DFT results

Within HSE06 on r2SCAN geometries, a Ga atom (bonded to 5 O; 3.85 Å from the defect) at an O vacancy holding two H (charge +2; as one H on metal and a hydroxyl; the missing O was bonded to 2 In, 1 Ga and 1 Zn; nearest metals Ga at 2.0 Å, In at 2.2 Å, Zn at 2.5 Å, In at 2.5 Å and Zn at 3.2 Å) in amorphous InGaZnO4 (remark: such values missed their lab check; a learned potential made the glass) is found to have a nuclear quadrupole coupling constant C_Q of ⁷¹Ga of -16.3 MHz.